Computed values

1. fully H-covered Si(111) surface (one terminal H per first-layer Si), band of the symmetric Mo-O stretch of O bonded to Mo (one mode per cell) at the reacting site after the step Si-H* + MoO2Cl2 → Si-MoO2Cl* + HCl, 1.2 nm² cell: DFT (PBEsol) (remark: the product may have lower forms) average length of the bonds undergoing the stretching vibration 1.690 Å
2. Q³ α-cristobalite SiO₂(101) surface (4.9 SiOH nm⁻²), band of the antisymmetric Si-O stretch of O bonded to two Si (one mode per cell) at the reacting site after the step O-H* + SiH2I2 → O-SiH2I* + HI, 1.6 nm² cell: DFT (PBEsol) (remark: the product may have lower forms) average length of the bonds undergoing the stretching vibration 1.621 Å